Simulation summary

- As_Si at the (211) twin boundary in C11b MoSi$_{2}$, substituting on the most compressed Si site, one solute atom per 0.85 nm²: DFT (r2SCAN) (remark: not checked against measurements) bulk-to-segregation-site energy difference for the solute, substitutional in bulk MoSi$_{2}$ as reference (negative = exothermic segregation) 0.15 eV